First-principles data

## tetragonal Ti4TaRh5 [P4/mmm, tetragonal]
r2SCAN results
G: 69.1 GPa
Young's modulus (Y): 187 GPa
ν: 0.35
mass per unit volume: 9.88 g/cm3
bulk modulus: 212 GPa
universal anisotropy factor A_U: 0.28

## monoclinic Fe2VTe4 [C2/m, monoclinic]
r2SCAN results
G: 12.1 GPa
Young's modulus (Y): 30.8 GPa
ν: 0.27
mass per unit volume: 6.15 g/cm3
bulk modulus: 16.7 GPa
universal anisotropy factor A_U: 5.8

## orthorhombic Ti5MnCo6 [Cmmm, orthorhombic]
r2SCAN results
G: 94.5 GPa
Young's modulus (Y): 238 GPa
ν: 0.26
mass per unit volume: 6.85 g/cm3
bulk modulus: 163 GPa
universal anisotropy factor A_U: 0.04

## orthorhombic Sr2Au3Ga4Si2 [Cmmm, orthorhombic]
r2SCAN results
G: 32.6 GPa
Young's modulus (Y): 85.7 GPa
ν: 0.31
mass per unit volume: 7.92 g/cm3
bulk modulus: 75.5 GPa
universal anisotropy factor A_U: 0.27

## orthorhombic S [P212121, orthorhombic]
r2SCAN+rVV10 results
G: 6.9 GPa
Young's modulus (Y): 16.8 GPa
ν: 0.21
mass per unit volume: 2.17 g/cm3
bulk modulus: 9.6 GPa
universal anisotropy factor A_U: 0.98
observed: S (Fddd): Young's modulus = 19.4 GPa; S (S8 molecular solid, Fddd): density = 2.07 g/cm³ (298 K); S (amorphous, glassy): Poisson's ratio = 0.379 (273 K); S (orthorhombic, Fddd): shear modulus = 5.3 GPa (single crystal, 298 K, isotropic aggregate value), bulk modulus = 7.7 GPa

## LaYIrGe2 [C2/m]
r2SCAN results
G: 42.0 GPa
Young's modulus (Y): 109 GPa
ν: 0.30
mass per unit volume: 8.14 g/cm3
bulk modulus: 86.9 GPa
universal anisotropy factor A_U: 0.41

## brownmillerite La2Co2O5
r2SCAN+U results
G: 38.4 GPa
Young's modulus (Y): 104 GPa
ν: 0.35
mass per unit volume: 6.34 g/cm3
bulk modulus: 114 GPa
universal anisotropy factor A_U: 0.52

## rhombohedral Ca4HfTa3N8 [R-3m, rhombohedral]
r2SCAN results
G: 155 GPa
Young's modulus (Y): 371 GPa
ν: 0.20
mass per unit volume: 8.43 g/cm3
bulk modulus: 205 GPa
universal anisotropy factor A_U: 0.07